First-principles data

Crystal; Space group; Functional; Result
In₃AlN₄; P4̄3m; DFT-PBEsol; "density 6.312 g/cm³; mean distance to the nearest neighbour 2.007 Å; lattice constant a 4.827 Å; mean distance from In to its 4 nearest neighbours 2.153 Å; mean distance from Al to its 4 nearest neighbours 1.919 Å"
Li₄H₄SeSO₁₀; P1; DFT-PBEsol; "density 2.338 g/cm³; mean distance to the nearest neighbour 1.472 Å; lattice constant a 4.862 Å; lattice constant b 5.554 Å; lattice constant c 8.322 Å; mean distance from Se to its 4 nearest neighbours 1.656 Å"
TiHfSrBaO₆; I4̄; DFT-PBEsol; "density 6.947 g/cm³; mean distance to the nearest neighbour 2.135 Å; lattice constant a 5.691 Å; lattice constant c 8.078 Å; mean distance from Hf to its 6 nearest neighbours 2.067 Å; mean distance from Ti to its 6 nearest neighbours 1.970 Å"
SnPb₂SiO₆; R3̄; DFT-PBEsol; "density 9.356 g/cm³; mean distance to the nearest neighbour 2.013 Å; lattice constant a 5.489 Å; lattice constant c 13.41 Å; mean distance from Sn to its 6 nearest neighbours 2.060 Å; mean distance from Si to its 6 nearest neighbours 1.823 Å"